{"compound": "antipolar orthorhombic (Pbca) Hf₀.₅Zr₀.₅O₂ doped with 3.12 cat.% Zn, charge-compensated by oxygen vacancies on 1.56% of the O sites", "system": "polar-phase (001) in-plane lattice, ε_∥ = -2%, this phase in its lowest-energy epitaxial orientation, single quasirandom Zr₁₆Hf₁₅ZnO₆₃ supercell", "method": "r²SCAN+rVV10", "volume per cation site [Å³]": 33.26, "mean in-plane stress (positive if tensile) [GPa]": -0.2}
{"compound": "zinc blende AlN with Sb on 8.33% of the cation sites", "system": "stress-free, one quasi-random Al44Sb4N48 cell", "method": "r²SCAN+rVV10", "volume per cation site [Å³]": 21.67}
{"compound": "polar orthorhombic (Pca21) Hf0.5Zr0.5O2 with Al on 6.25% of the cation sites and F on 3.12% of the anion sites", "system": "stress-free, one quasi-random Hf15Zr15Al2O62F2 cell", "method": "r²SCAN+rVV10", "volume per cation site [Å³]": 33.36, "mean polar displacement of the anions from their fluorite sites [Å]": 0.253}
{"compound": "polar orthorhombic (Pca21) ZrO2 with La on 6.25% of the cation sites and Mo on 3.12% of the cation sites", "system": "stress-free, one quasi-random Zr29La2MoO64 cell, uniform polarization reversal through the tetragonal structure", "method": "r²SCAN+rVV10", "volume per cation site (at the transition state) [Å³]": 34.82, "calculated band gap (at the transition state) [eV]": 2.57}
{"compound": "vacancy-compensated Ca-doped Pca2₁ Hf₀.₇₅Zr₀.₂₅O₂, Ca on 3.12% of cation sites and vacancies on 1.56% of O sites", "system": "stress-free boundary conditions, one quasirandom Hf₂₃Zr₈CaO₆₃ simulation cell, whole-cell polarization switching that swaps polar and spacer layers", "method": "r²SCAN+rVV10", "remark": "another path to the same state is lower", "volume per cation site (at the transition state) [Å³]": 35.68, "calculated band gap (at the transition state) [eV]": 4.06}
{"compound": "cubic rocksalt (B1) ZnO doped with lanthanum on 12.5% of the cation sites, charge-balanced by vacancies on 6.25% of the cation sites", "system": "zero stress, one Zn₃₉La₆O₄₈ special quasirandom structure (SQS)", "method": "r²SCAN+rVV10", "volume per cation site [Å³]": 21.21}
{"compound": "vacancy-compensated Mg-doped Pca2₁ Hf₀.₅Zr₀.₅O₂, Mg on 3.12% of cation sites and vacancies on 1.56% of O sites", "system": "biaxially strained (+3%) (001) film, single Zr₁₆Hf₁₅MgO₆₃ SQS, coherent polarization reversal, O-crossing path through Pbcm (cation planes traversed)", "method": "r²SCAN+rVV10", "volume per cation site (at the transition state) [Å³]": 33.76, "calculated band gap (at the transition state) [eV]": 3.47}
{"compound": "wurtzite Al0.75Sc0.25N with Si on 8.33% of the cation sites and C on 8.33% of the anion sites", "system": "stress-free, one quasi-random Al32Sc12Si4C4N44 cell, lowest unconstrained path found for polarization reversal in 48 formula units", "method": "r²SCAN+rVV10", "volume per cation site (at the transition state) [Å³]": 22.68, "c/a ratio (at the transition state)": 1.540, "calculated band gap (at the transition state) [eV]": 2.52}
{"compound": "vacancy-compensated Ca-doped Pca2₁ Hf₀.₇₅Zr₀.₂₅O₂, Ca on 6.25% of cation sites and vacancies on 3.12% of O sites", "system": "zero stress, one Hf₂₃Zr₇Ca₂O₆₂ special quasirandom structure (SQS)", "method": "r²SCAN+rVV10", "volume per cation site [Å³]": 33.63, "mean polar displacement of the anions from their fluorite sites [Å]": 0.268}
{"compound": "HfO₂ in the orthorhombic Pbcn structure with 6.25% Gd on the cation sublattice and 1.56% charge-compensating vacancies on the O sublattice", "system": "polar-phase (001) in-plane lattice, ε_∥ = -3%, this phase in its lowest-energy epitaxial orientation, single quasirandom Hf₃₀Gd₂O₆₃ supercell", "method": "r²SCAN+rVV10", "volume per cation site [Å³]": 35.77, "mean in-plane stress (positive if tensile) [GPa]": -6.7}
{"compound": "wurtzite AlN co-doped with Mg (8.33% of cation sites) and Zr (8.33% of cation sites)", "system": "(0001) film, -3% biaxial strain, Al₄₀Mg₄Zr₄N₄₈ SQS cell, homogeneous polarization switching via the h-BN-like structure", "method": "r²SCAN+rVV10", "volume per cation site (at the transition state) [Å³]": 19.36, "c/a ratio (at the transition state)": 1.532, "calculated band gap (at the transition state) [eV]": 2.23}
{"compound": "wurtzite AlN co-doped with Be (16.7% of cation sites) and Ge (16.7% of cation sites)", "system": "unstressed, one Al₃₂Be₈Ge₈N₄₈ SQS, uniform polarity inversion across the flat-layer hexagonal state", "method": "r²SCAN+rVV10", "volume per cation site (at the transition state) [Å³]": 19.21, "c/a ratio (at the transition state)": 1.335, "calculated band gap (at the transition state) [eV]": 2.24}
{"compound": "Ga-doped wurtzite Zn₀.₆₇Mg₀.₃₃O with Ga on 4.17% of cation sites and charge-compensating vacancies on 2.08% of cation sites", "system": "zero stress, one Zn₂₉Mg₁₆Ga₂O₄₈ special quasirandom structure (SQS)", "method": "r²SCAN+rVV10", "volume per cation site [Å³]": 23.40, "c/a ratio": 1.588, "mean internal parameter u": 0.3861}
{"compound": "polar orthorhombic (Pca21) ZrO2 with Be on 3.12% of the cation sites and compensating vacancies on 1.56% of the O sites", "system": "clamped to the polar phase's (111) plane at -2% biaxial strain, in its own lowest orientation, one quasi-random Zr31BeO63 cell", "method": "r²SCAN+rVV10", "volume per cation site [Å³]": 33.09, "mean in-plane stress (positive if tensile) [GPa]": -8.0}
{"compound": "vacancy-compensated La-doped Pca2₁ HfO₂, La on 6.25% of cation sites and vacancies on 1.56% of O sites", "system": "biaxially strained (-2%) (111) film, single Hf₃₀La₂O₆₃ SQS, coherent polarization reversal, O-crossing path through Pbcm (cation planes traversed)", "method": "r²SCAN+rVV10", "volume per cation site (at the transition state) [Å³]": 32.57, "calculated band gap (at the transition state) [eV]": 3.86}
{"compound": "vacancy-compensated In-doped Pca2₁ HfO₂, In on 6.25% of cation sites and vacancies on 1.56% of O sites", "system": "uniform switching with polar-spacer interchange, (001) film, ε_biax = +2%, one quasirandom Hf₃₀In₂O₆₃ cell", "method": "r²SCAN+rVV10", "volume per cation site (at the transition state) [Å³]": 34.51, "calculated band gap (at the transition state) [eV]": 3.73}
{"compound": "flat-held layered hexagonal GaN containing P substituents on 4.17% of anion sites", "system": "Ga₄₈P₂N₄₆ periodic cell, no epitaxial constraint, relaxed lattice", "method": "r²SCAN+rVV10", "volume per cation site [Å³]": 23.00, "c/a ratio": 1.452}
{"compound": "wurtzite GaN co-doped with Mg (25% of cation sites) and Sn (25% of cation sites)", "system": "unstressed, one Ga₂₄Mg₁₂Sn₁₂N₄₈ SQS, uniform polarity inversion across the flat-layer hexagonal state", "method": "r²SCAN+rVV10", "volume per cation site (at the transition state) [Å³]": 24.12, "c/a ratio (at the transition state)": 1.329, "calculated band gap (at the transition state) [eV]": 0.65}
{"compound": "wurtzite GaN co-doped with Be (12.5% of cation sites) and Sn (12.5% of cation sites)", "system": "fully relaxed, one Ga₃₆Be₆Sn₆N₄₈ SQS, lowest unconstrained polarization switching pathway found for 48 f.u.", "method": "r²SCAN+rVV10", "volume per cation site (at the transition state) [Å³]": 23.13, "c/a ratio (at the transition state)": 1.645, "calculated band gap (at the transition state) [eV]": 1.45}
{"compound": "GaN, layered hexagonal, buckling suppressed by constraint, cation-site dopants Be (25%) and Zr (25%)", "system": "zero stress, one Ga₂₄Be₁₂Zr₁₂N₄₈ special quasirandom structure (SQS)", "method": "r²SCAN+rVV10", "volume per cation site [Å³]": 22.56, "c/a ratio": 1.430}
{"compound": "wurtzite Al₀.₆₇Sc₀.₃₃N co-doped with Mg (4.17% of cation sites) and Si (4.17% of cation sites)", "system": "unstressed, one Al₂₈Sc₁₆Si₂Mg₂N₄₈ SQS, uniform polarity inversion across the flat-layer hexagonal state", "method": "r²SCAN+rVV10", "volume per cation site (at the transition state) [Å³]": 22.06, "c/a ratio (at the transition state)": 1.289, "calculated band gap (at the transition state) [eV]": 2.10}
{"compound": "antipolar orthorhombic (Pbca) ZrO₂ doped with 6.25 cat.% Ga, charge-compensated by oxygen vacancies on 1.56% of the O sites", "system": "polar-phase (111) in-plane lattice, ε_∥ = -3%, this phase in its lowest-energy epitaxial orientation, single quasirandom Zr₃₀Ga₂O₆₃ supercell", "method": "r²SCAN+rVV10", "volume per cation site [Å³]": 32.45, "mean in-plane stress (positive if tensile) [GPa]": -11.4}
{"compound": "rock salt GaN with Li on 4.17% of the cation sites and Si on 8.33% of the cation sites", "system": "stress-free, one quasi-random Ga42Si4Li2N48 cell", "method": "r²SCAN+rVV10", "volume per cation site [Å³]": 18.40}
{"compound": "GaN, layered hexagonal, buckling suppressed by constraint, cation-site dopants Mg (8.33%) and Ti (8.33%)", "system": "on a wurtzite-phase (0001) template at -2% epitaxial strain, single quasirandom Ga₄₀Mg₄Ti₄N₄₈ supercell", "method": "r²SCAN+rVV10", "volume per cation site [Å³]": 21.92, "c/a ratio": 1.635, "mean in-plane stress (positive if tensile) [GPa]": -30.5}